Simulation summary

Formula & Symmetry & Theory & Calculated largest E$_g$ near the Fermi energy [eV] & Calculated energy of the lowest unoccupied state relative to the highest occupied state [eV] \\
\hline
orthorhombic Ga$_3$BNP$_3$ & #38 & MN12-SX & 0.533 & 0.533 \\